| Compound | System | Theory | Remark | IR intensity per cell with the field normal to the surface [km/mol] |
|---|---|---|---|---|
| amorphous InGaZnO4 with 6.9 OH per nm² | band of the bend of OH bonded to Ga and In (one mode per cell) at the reacting site before the step O-H* + SiH3(NiPr2) → O-SiH3* + HNiPr2, 1.2 nm² cell | rev-vdW-DF2 | not checked against measurements; one small patch, and a learned potential made the glass | 5.9 |